Ag2 Ba2 S3 (C2/m) by r2SCAN with spin–orbit coupling -> energy separation of the spin-split valence bands 0.00 meV, valence-band spin-splitting constant 0.00 eV Å, CB spin splitting 0.00 meV, conduction-band spin-splitting coefficient α 0.00 eV Å
Ga3 Ge1 Pd1 Rh1 Sc3 (P-6) by DFT (r2SCAN) -> shear modulus 48.9 GPa, modulus of elasticity 129 GPa, Poisson's ratio ν 0.31, density ρ 6.67 g/cm3, bulk modulus −V(∂P/∂V) 116 GPa, elastic anisotropy (universal index) 0.87
Cu2 Ir1 Y6 (Immm) by DFT (r2SCAN) -> mean Bader basin volume V_Bader of Y 20.4 Å^3, mean Bader basin volume V_Bader of Ir 41.7 Å^3, mean Bader basin volume V_Bader of Cu 26.5 Å^3
Y5Si3 (I4/mcm) by DFT (r2SCAN) -> (ρλ)_max (worst transport axis) 41.9 ×10⁻¹⁶ Ω m², current spin polarization 0.0 %